First-principles data

Task: estimate the HSE result for Ga3PAsSb in P3m1 (uniaxially strained by +1% along [0001]).
Answer: calculated smallest direct gap 0.274 eV

Task: estimate the BEEF-vdW result for Ir3Co4 in Immm (remark: doubtful).
Answer: volume 12.5 Å³/atom

Q: What does GFN1-xTB (tight binding) give for Zr4S5Se2Te in P3m1 (at 4 GPa) (remark: doubtful: it relaxed to a cell whose proportions differ from the given one's by over 8%)?
A: The calculated band gap is 0.00 eV.

Q: What does GGA-PBEsol give for Mn2Fe3Al4 in P-3m1?
A: The energy of formation is -0.23 eV/atom.